Calculated properties

In experiments on NbC (Fm-3m), the formation enthalpy is -33.2 kcal/mol (298 K). MACE-MPA-0 (machine-learned potential) predicts that NbC [P63/mmc] has a formation energy of -0.42 eV per atom.

DFT (PBE) gives InGaAl2N4 [Pm] a static dielectric constant of 10.5.

DFT (PBE) gives the ordered ZnS0.5Se0.5 (10-10) surface [P6_3mc] (6.8 Å film) a surface energy of 0.39 J/m².

DFT (PBEsol) gives ordered Mg0.125Cd0.125Zn0.75O [Cm] a density of 5.557 g/cm³, a mean distance to the nearest neighbour of 1.977 Å, a lattice constant a of 10.54 Å, a lattice constant b of 6.554 Å, a lattice constant c of 7.735 Å and a β of the conventional cell of 132.7 °.

DFT (PBEsol) predicts that the TaWC (11-20) surface [P3m1] (7.7 Å film) has a work function of 4.02 eV.

DFT (PBEsol) gives a (100) surface slab of IrPtSi2 (about 7 Å thick (on the ordered crystal's own axes)) a density of states within about 0.2 eV of the Fermi level of 0.470 states/eV per atom.

MACE-MPA-0+D3(BJ) (machine-learned potential) gives InGaSe2 [Pmn21] a volume of 27.3 Å³ per atom.

Measurements on CuI (F-43m) find a hole mass of 1.4 m_e (from emission band temperature shift, exciton-electron collision emission). r²SCAN+D3(BJ) predicts that CuI [P3m1] has a hole mass (harmonic mean over directions) of 0.723 m_e.

DFT (PBE) gives the ordered Sc0.25Al0.75N (010) surface [Cm] (6.5 Å film) a surface energy of 1.69 J/m².

DFT (PBE) predicts that a neutral Sb vacancy (VSb) (next to 1 Al and 3 In) in ordered In0.5Al0.5Sb [R3m] (28-atom cell) (remark: doubtful) has a net spin moment of the cell of 0.010 μB and a largest spin moment on one atom of 0.002 μB.

DFT (LDA) predicts that CuGaAl [F-43m] has a density of states within about 0.2 eV of the Fermi level of 0.289 states/eV per atom and a mean Fermi velocity of 11.68 10⁵ m/s.

DFT (LDA) predicts that the CsGaSe3 (010) surface [P2_1/c] (19.2 Å film) has an electron affinity of 2.84 eV.